Simulation summary

Compound; Case; Method; Remark; Mean elementary jump distance along the easiest system-spanning path [angstrom]
an extra F atom in amorphous Cu50Ta50; mean over cells; r²SCAN on a learned potential's geometries; a learned potential made the glass; 1.6